Calculated properties

V_O + 2 H near the a-HfO2/a-InGa3Zn2O8 interface, distance from interface 1 into the amorphous HfO2: 5.8 Å | HISS (remark: one site in one model; a metastable level in HSE06; the passivant doesn't stay bonded at the defect; the same calculation in HSE06 missed its lab check) | E(+3/+2) − EV, with EV of amorphous InGa3Zn2O8 1.99 eV